{"formula": "wurtzite ZnO", "sg": "P63mc", "case": "N on O's site next to N on O's site, charge -1, spin 1/2, about Cs symmetry, nucleus: Zn with 1 N at 1.93 Å and 3 O at 2.00 to 2.02 Å, 1.93 Å from the atom with the most spin", "xc": "DD-PBE0 on HSE06 geometries", "remark": "the isotropic part lacks core polarization", "⁶⁷Zn Fermi contact parameter a [MHz]": -16.3, "Zn-67 anisotropic HFCC A_dip (A∥ = A_iso + 2A_dip) [MHz]": 1.22}